With HSE, we obtain for a Ga-for-Si substitution (site 2 of 2) in Pt₁₀GeSi₄ (space group No. 2) (1/8 substitution) (remark: doubtful: it includes the strain energy of another functional's geometry) an energy of substitution of 0.3 eV.

Calculations on an Ag-for-Pd substitution in Zn₃Pd₂PtZr₃ (space group No. 157) (1/6 substitution) with PET-MAD-S 1.6 (machine-learned potential) yield an energy of substitution of 1.6 eV.

With r²SCAN, we obtain for In₅ZnRh₂ (space group No. 84) a D(E) averaged from about 0.4 eV below to about 0.4 eV above E_F of 0.312 states/eV per atom.

Calculations on Sc₂N (space group No. 166) with r²SCAN yield a D(E) averaged from about 0.4 eV below to about 0.4 eV above E_F of 0.740 states/eV per atom.

With GGA-PBEsol, we obtain for the (110) surface of GdAu2In (space group Fm-3m) (4.9 Å film) (remark: doubtful) a spin polarization near the Fermi level of -18.87 %.

Calculations on a neutral S vacancy (site 7 of 9) in Ta2W3S9Se (space group R3m) (45-atom cell, from the pure elements) with r²SCAN (remark: doubtful: it includes the strain energy of another functional's geometry) yield a formation energy E_f of 2.8 eV.

With MACE-MPA-0 (machine-learned potential), we obtain for Nb₃TaLi₃CsS₁₂ (space group No. 148) a formation enthalpy of -0.8 eV per atom.

With EV93, we obtain for an atomically thin sheet of ScSeCl (space group No. 59) (3-layer stack) a hole effective mass (harmonic mean over directions) of 0.392 m_0.

Calculations on a neutral Cd-on-Mg antisite in MgCd2SnO4 (space group Amm2) (32-atom cell, from the pure elements) with MS1 (remark: doubtful: it includes the strain energy of another functional's geometry) yield a formation energy E_f of 3.7 eV.

With GGA-PBEsol, we obtain for a (110)-oriented film of AuSn (~15 Å thick, outermost Sn replaced by Bi) a computed band gap of 0.0 eV.

With HSE, we obtain for the (110) facet of BiSrBS₄ (space group No. 12) (t_film = 11.2 Å) an EA of 3.2 eV.

With LDA, we obtain for an O-for-N substitution in InZr₂N (space group No. 11) (1/8 substitution) a D(E) averaged from about 0.4 eV below to about 0.4 eV above E_F of 0.544 states/eV per atom.